{"formula": "Ba3Ga2Sn7", "sg": "#10", "case": "119Sn Mössbauer resonance", "xc": "DFT-r2SCAN", "average isomer shift relative to CaSnO3 or SnO2 [mm/s]": 2.47}
{"formula": "ScMg2Sn2", "sg": "#63", "case": "119Sn Mössbauer resonance", "xc": "DFT-r2SCAN", "average isomer shift relative to CaSnO3 or SnO2 [mm/s]": 2.15}